Calculated properties

At the hybrid DFT (HSE06) level, triclinic W3TeO12 in No. 1 shows a theoretical bandgap energy of 3.3 eV.
At the hybrid DFT (HSE06) level, trigonal YAg4Sc3S8 in No. 156 shows a theoretical bandgap energy of 2.6 eV.
According to hybrid DFT (HSE06), rhombohedral Ag3CrF6 in No. 148 has a theoretical bandgap energy of 3.1 eV.
According to hybrid DFT (HSE06), tetragonal Pt8Zn6Te in No. 123 has a theoretical bandgap energy of 0.0 eV.
At the r²SCAN+rVV10 level, orthorhombic Ca3InAs3 in No. 62 shows a theoretical bandgap energy of 1.1 eV.
According to DFT (r2SCAN), NaSr23B8N24 in P4/mmm has a theoretical bandgap energy of 0.0 eV.
According to DFT (r2SCAN), monoclinic ScF2 in No. 14 has a theoretical bandgap energy of 0.9 eV.
At the DFT (r2SCAN) level, orthorhombic Ta3C2N in No. 71 shows a theoretical bandgap energy of 0.0 eV.